Calculated properties

WFe$_{4}$SiB$_{2}$ (I4/mcm, no. 140), (101)-oriented surface by r²SCAN -> surface energy σ 2.7 J m-2
CaPb2Cd5O8 (I4/mmm), (001) surface by r²SCAN -> surface energy σ 0.2 J m-2
FeMoF$_{6}$ (R-3, no. 148), (2-1-16)-oriented surface by r2SCAN+U -> surface energy σ 0.7 J m-2
MoN (Pm-3m, no. 221), (110)-oriented surface by r²SCAN -> surface energy σ 1.9 J m-2
Cu$_{2}$HgSiTe$_{2}$S$_{2}$ (C2, no. 5), (001)-oriented surface by r²SCAN -> surface energy σ 0.3 J m-2
Zr$_{3}$NbSe$_{8}$ (R-3m, no. 166), (0001)-oriented surface by r2SCAN+rVV10 -> surface energy σ 0.1 J m-2
orthorhombic K₂PrCl₅(1 0 0) (Pnma, orthorhombic) by r2SCAN+rVV10 -> surface energy σ 0.3 J m-2
Na$_{2}$SnTe$_{2}$S (Cmc2$_{1}$, no. 36), (310)-oriented surface by r2SCAN+rVV10 (remark: perhaps lowered by a distortion) -> surface energy σ 0.2 J m-2